DFT results

With HSE06 on r2SCAN geometries, we obtain for an O atom (bonded to 1 In, 1 Ga and 1 Zn at 1.85 to 2.11 Å) in a-InGaZnO4 (low density, 5.24 g/cc) (melt-quench model no. 5, without defects) (remark: such values missed their lab check; a learned potential made the glass) a ¹⁷O C_Q of 5.77 MHz.

With LAK on r2SCAN geometries, we obtain for an O atom (bonded to 1 Ga and 3 Zn; 3.03 Å from the defect) at interstitial H (charge +1; as a hydroxyl; nearest metals Zn at 2.4 Å, Ga at 2.5 Å, Zn at 2.7 Å, Zn at 2.7 Å and Zn at 2.7 Å) in amorphous 1:1:4 indium-gallium-zinc oxide (remark: such values missed their lab check; a learned potential made the glass; includes a lasting rearrangement of the glass) a ¹⁷O C_Q of -2.38 MHz.

Calculations on an O atom (bonded to 3 In and 1 Zn; 3.09 Å from the defect) at interstitial H (charge -1; as H on metal; nearest metals Zn at 1.6 Å, In at 2.1 Å, In at 2.9 Å, In at 3.0 Å and In at 3.1 Å) in amorphous In-Ga-Zn oxide (In:Ga:Zn = 4:2:3) with LAK on r2SCAN geometries (remark: such values missed their lab check; a learned potential made the glass; usually not the lowest form at this charge) yield a ¹⁷O C_Q of -1.60 MHz.

Calculations on an O atom (bonded to 2 In and 2 Zn; 2.78 Å from the defect) at an O vacancy holding one H (charge -1; as H on metal; the missing O was bonded to 2 In and 2 Zn; nearest metals In at 1.3 Å, In at 1.7 Å, In at 2.8 Å, Zn at 3.8 Å and Ga at 3.8 Å) in amorphous In-Ga-Zn oxide (In:Ga:Zn = 3:1:2) with r2SCAN meta-GGA (remark: such values missed their lab check; a learned potential made the glass; metals trap two of the electrons, and in HSE06 such forms are almost never as stable as charge +1) yield a ¹⁷O C_Q of 0.78 MHz and a η (EFG) of 0.79.